compound  functional  remark  result
amorphous Si67Ti20Li13 oxide  r2SCAN with HSE06's shift  a learned potential made the glass  calculated Tauc gap 4.76 eV; refractive index at 633 nm 1.612
amorphous In₁₈Sb₂₀Te₆₂  r2SCAN with HSE06's shift  a learned potential made the glass; this method failed a lab check: Tauc gap, between like materials  calculated Tauc gap 0.828 eV
amorphous Si66Al17Y17 oxynitride with 49% N  r2SCAN with HSE06's shift  a learned potential made the glass  calculated Tauc gap 4.66 eV; refractive index at 633 nm 1.895
amorphous (Al₂O₃)₀.₄₈₈(CaO)₀.₂₇₂(B₂O₃)₀.₁₁₂(SiO₂)₀.₁₂₈  r2SCAN with HSE06's shift  a learned potential made the glass  calculated Tauc gap 6.02 eV; refractive index at 633 nm 1.634